Crystal, Case, Functional, Remark, Result
OSG (SiCOH) with a Si-CH2-Si to Si-O-Si ratio of 1:3 (Si32C16O48H32 cell), "reaction Si-C + H2O → Si-OH + H-C of one molecule with one Si-C bond, typical-bond average, N = 3", PBE0-D3(BJ) on r2SCAN+rVV10 geometries, the same calculation in r2SCAN+rVV10 missed its lab check on reaction energies; the glass is a bond-switching model, energy of the product minus that of the free molecule plus the empty glass -0.20 eV
amorphous silicon oxyfluoride (SiOF) whose F atomic fraction is 7% (represented by Si36F8O68), "reaction Si-O + H2O → Si-OH + H-O of one molecule with one Si-O bond, for cleavage of one 1.63 Å bond chosen for its low transition- and final-state energies, with attack on Si bound to 4 O and the leaving O bridging 2 Si at 123°", rev-vdW-DF2 on r2SCAN+rVV10 geometries, the same calculation in r2SCAN+rVV10 missed its lab check on reaction energies; the glass is a bond-switching model, energy of the product minus that of the free molecule plus the empty glass -0.42 eV
"α-phase Al2O3(0001) surface after hydroxylation, with an areal density of bridging OH of 15.3 nm⁻²", "reaction O-H* + O-TiCl3* → (O)2TiCl2* + HCl (later ligand exchange; following O-H* + TiCl4 → O-TiCl3* + HCl; the grafted Ti is bonded to one O and two OH of the surface), surface cell area 1.37 nm²", r2SCAN+rVV10, not checked against measurements, "reaction energy to the separated products 1.38 eV; ΔE_rxn (adsorbed products, before desorption) 0.80 eV; desorption energy of the gas-phase product 0.58 eV"
reaction HBr* → Br* + H* on Si-terminated ZrSi2(021) (axes c < a < b), -, optB88-vdW//rev-vdW-DF2, not checked against measurements, energy of reaction with all species adsorbed separately -2.01 eV
conversion of one adsorbed N2H4 to 2 adsorbed NH2 species on the rhodium (111) surface precovered by CH2CHCH2 at an areal density of 3.0 per nm², 1.01 nm² surface supercell, rev-vdW-DF2, not checked against measurements, energy of reaction with all species adsorbed separately -1.42 eV
amorphous Si3N4 with surface densities of 4.3 NH2 and 4.3 NH per nm², "reaction N-H* + MoCl5 → N-MoCl4* + HCl at a full inhibitor layer of acetic acid (bound by AcOH + NH2* → C2H3O2* + NH3; 4.3 per nm²), less one molecule per cell,, 1.16 nm² surface unit cell", HSE06-D3(BJ)//r2SCAN+rVV10, not checked against measurements; its edge-sharing tetrahedra may be unusually reactive; one patch of a glass that a learned potential made; the by-product is still bonded; the slab has a lower form, energy of the byproduct-bound intermediate relative to the separated reactants -1.49 eV
elementary step AlH3* + * → AlH2* + H* on Cu(111), -, rev-vdW-DF2, this method puts whole depositions too far uphill, energy of reaction with all species adsorbed separately -0.05 eV
amorphous SiO2 with 4.1 OH/nm², "reaction O-H* + (O)2SiH(NMe2)* → (O)3SiH* + HNMe2 (later ligand exchange; following O-H* + SiH(NMe2)3 → O-SiH(NMe2)2* + HNMe2 and then O-H* + O-SiH(NMe2)2* → (O)2SiH(NMe2)* + HNMe2; the grafted Si is bonded to two O of the surface), surface cell area 1.45 nm²", r2SCAN+rVV10, not checked against measurements; one patch of a glass that a learned potential made, reaction energy to the separated products at the best site found 1.05 eV
surface reaction MoCl2(ads) + H(ads) → MoCl(ads) + HCl(ads) on Mo(321), -, rev-vdW-DF2, this method puts whole depositions too far uphill, energy of reaction with all species adsorbed separately 2.42 eV
dissociation of adsorbed SiH2Br into adsorbed SiH2 and adsorbed Br on the Si-terminated (021) surface of C49-TiSi2 (indexed with a < c < b), -, RPBE//rev-vdW-DF2, not checked against measurements, energy of reaction with all species adsorbed separately -0.19 eV
borophosphosilicate glass with three B and two P to 14 Si (modelled as Si28B6P4O75), "reaction Si-O + H2 → Si-H + H-O of one molecule with one Si-O bond, at one 1.62 Å bond picked as typical, with the attacked Si bonded to 4 O, and the leaving O to 2 Si at an angle of 136° to the bond", r2SCAN on r2SCAN+rVV10 geometries, the same calculation in r2SCAN+rVV10 missed its lab check on reaction energies; the glass is a bond-switching model, energy of the product minus that of the free molecule plus the empty glass 1.37 eV
*TiI4 + *H → *TiI3 + *HI over Si-terminated TiSi(210) (cell axes b < c < a), -, r2SCAN+rVV10//rev-vdW-DF2, this method puts whole depositions too far uphill, energy of reaction with all species adsorbed separately 0.94 eV
"unpassivated, adsorbate-free Si(001) surface, 2×1", "reaction SnH4(g) → SnH3* + H* (dissociative adsorption) at neighbouring atoms of two dimers in one row (bare Si and bare Si), surface cell area 2.36 nm²", RPBE//r2SCAN+rVV10, "not checked against measurements; a state with two lone dangling bonds may have a lower, spin-polarized form", "energy of reaction, from isolated reactants to product -1.63 eV"
"CH2N* dissociation to HCN* + H* on Si-terminated RhSi(011), a MnP-type structure indexed with b < a < c", -, rev-vdW-DF2, not checked against measurements, energy of reaction with all species adsorbed separately 0.30 eV
AlBrCl* → AlBr* + Cl* on Al/Sc-terminated Al3Sc(111), -, r2SCAN+rVV10//rev-vdW-DF2, this method puts whole depositions too far uphill, energy of reaction with all species adsorbed separately -0.14 eV
splitting of Ta(CH3)3* into Ta(CH3)2* and CH3* on the TaSi2(10-12) surface with silicon as the outermost layer, -, r2SCAN+rVV10//rev-vdW-DF2, this method puts whole depositions too far uphill; the surface itself rearranges, energy of reaction with all species adsorbed separately -0.58 eV